DFT results

At the r²SCAN level, the Ta5Ni4P4 (100) surface (I4/m, #87) (terminated by half a layer of Ta over P) shows an outer atoms move out from slab middle (Ta) of -0.20 Å.
At the r²SCAN+U level, the Na2TiCl4 (010) surface (Pbam, #55) (terminated by Cl over Na) shows an outer atoms move out from slab middle (Cl) of -0.10 Å.
According to r²SCAN, the SnRuTe (100) surface (P21/c, #14) (terminated by Sn over Ru) has an outer atoms move out from slab middle (Sn) of -0.15 Å.
At the r²SCAN level, the CuAl (001) surface (C2/m, #12) (terminated by Al over Cu) shows an outer atoms move out from slab middle (Al) of 0.05 Å.
According to r²SCAN+rVV10, the (114) surface of AgIn3P2Te2 (P-4m2) (ending in In over PTe) has an outer atoms move out from slab middle (In) of -0.63 Å.
At the r²SCAN level, the Cu2CdSiS4 (001) surface (I-42m, #121) (terminated by half a layer of Cu over 2 S) shows an outer atoms move out from slab middle (Cu) of -1.02 Å.
According to r²SCAN+rVV10, the Cs2NaYCl6 (100) surface (Fm-3m, #225) (terminated by half a layer of Cs2Cl2 over NaYCl4) has an outer atoms move out from slab middle (Cl) of 0.09 Å and an outer atoms move out from slab middle (Cs) of -0.35 Å.
According to r²SCAN, the Sc6Se5S (131) surface (C2/m, #12) (terminated by Sc over Sc4Se5S) has an outer atoms move out from slab middle (Sc) of -0.48 Å.
At the r²SCAN level, the (21-30) surface of gamma-MnS (P63mc) (ending in MnS over MnS) shows an outer atoms move out from slab middle (Mn) of -0.56 Å and an outer atoms move out from slab middle (S) of 0.11 Å.
According to r²SCAN+U, the BaFe4InO7 (001) surface (P21, #4) (terminated by O over Fe, O and Fe) has an outer atoms move out from slab middle (O) of -0.48 Å.
According to r²SCAN+rVV10, the (001) surface of NaOH (P21/m) (ending in H over O) has an outer atoms move out from slab middle (H) of 0.18 Å.
At the r²SCAN level, the SrAu2InAl (112) surface (P4/nmm, #129) (terminated by Al over Au) shows an outer atoms move out from slab middle (Al) of -0.19 Å.
At the r²SCAN level, the (0001) surface of Ni3Sn (P63/mmc) (ending in Ni3Sn over Ni3Sn) shows an outer atoms move out from slab middle (Ni) of -0.08 Å and an outer atoms move out from slab middle (Sn) of 0.18 Å.
According to r²SCAN+U, the (010) facet of jimboite (Mn3(BO3)2) (terminated by O over B, 2 O and 3 Mn) has an outer atoms move out from slab middle (O) of -0.52 Å.
At the r²SCAN level, the (100) surface of Ti3Sn7O20 (Cmmm) (ending in 5 O over Ti3Sn7O10) shows an outer atoms move out from slab middle (O) of 0.03 Å.
According to r²SCAN, the gamma-CuMoO4 (001) surface (P-1, #2) (terminated by O over O, Cu, O, O, Mo, Cu, O, O, Mo, 2 O, O and O) has an outer atoms move out from slab middle (O) of -0.42 Å.
According to r²SCAN, the L21 Co2TiGe (100) surface (terminated by half a layer of Co over TiGe) has an outer atoms move out from slab middle (Co) of -0.20 Å.
At the r²SCAN level, the CaIr2B2 (010) surface (Fddd, #70) (terminated by B over CaIr2) shows an outer atoms move out from slab middle (B) of -0.26 Å.
According to r²SCAN+U, the MgAlCrO4 spinel (013) surface (Imma, #74) (terminated by half a layer of Cr over 2 O) has an outer atoms move out from slab middle (Cr) of -0.15 Å.
According to r²SCAN, the Rb2TeO3 (110) surface (C2/m, #12) (terminated by O over Te, Rb and O) has an outer atoms move out from slab middle (O) of -1.57 Å.
At the r²SCAN level, the (110) surface of CoV2S4 (C2/m) (ending in S over V) shows an outer atoms move out from slab middle (S) of 0.14 Å.
At the r²SCAN level, the AgBiF4 (110) surface (I41/amd, #141) (terminated by 2 F over AgBi) shows an outer atoms move out from slab middle (F) of -0.18 Å.
At the r²SCAN level, the LaYNi2P2 (0001) surface (P-3m1, #164) (terminated by half a layer of La over NiP) shows an outer atoms move out from slab middle (La) of -0.36 Å.
At the r²SCAN level, the Mg6GaGe2 (011) surface (Immm, #71) (terminated by Mg over Ge, Mg, Mg and Ga) shows an outer atoms move out from slab middle (Mg) of -0.24 Å.